{"formula": "Hg3Zn2S3Se2", "sg": "R3m", "xc": "revTPSS", "remark": "doubtful: it includes the strain energy of another functional's geometry", "E_form [eV per atom]": -0.31}
{"formula": "Ge2BiSbTe5", "sg": "#1", "case": "P1 order with 67% unlike pairs", "xc": "r2SCAN+SOC", "remark": "doubtful: it includes the strain energy of another functional's geometry", "E_form [eV per atom]": -0.05}
{"formula": "AgAlAs2P2", "sg": "#5", "xc": "MACE-MPA-0 (machine-learned potential)", "E_form [eV per atom]": -0.03}
{"formula": "BaSr2Cr2O7", "sg": "#139", "xc": "PBE+U", "E_form [eV per atom]": -2.66}
{"formula": "K3Rb3Bi2", "sg": "P-6m2", "xc": "MACE-MPA-0 (machine-learned potential)", "E_form [eV per atom]": -0.34}
{"formula": "La5ScO9", "sg": "#146", "xc": "DFT-PBEsol", "remark": "doubtful: it includes the strain energy of another functional's geometry", "E_form [eV per atom]": -3.46}
{"formula": "Sn9Si", "sg": "#160", "xc": "DFT-PBEsol", "E_form [eV per atom]": 0.05}
{"formula": "YAlSe3", "sg": "#167", "xc": "DFT-PBE", "remark": "doubtful: it includes the strain energy of another functional's geometry", "E_form [eV per atom]": -1.16}
{"formula": "ZnIn2SiO6", "sg": "#123", "xc": "DFT-PBE", "remark": "doubtful: it includes the strain energy of another functional's geometry", "E_form [eV per atom]": -1.20}
{"formula": "TaNbC2", "sg": "P-6m2", "xc": "DFT-PBE", "E_form [eV per atom]": -0.53}
{"formula": "Fe2MnNi", "sg": "#10", "xc": "SevenNet-l3i5 (machine-learned potential)", "E_form [eV per atom]": 0.00}
{"formula": "PbSi7C8", "sg": "#6", "xc": "DFT-PBEsol", "E_form [eV per atom]": 0.04}